DFT results

With r2SCAN+U, we obtain for FeBa₂TlO₅ [C2/c] a bulk modulus of 82 GPa.
Experiment gives Cd4SiSe6 (Cc) a band gap of 1.74 eV (single crystal, direct, photocurrent quantum yield spectra). With HSE06, we obtain for Cd₄SiSe₆ [Cc] a computed band gap of 1.79 eV.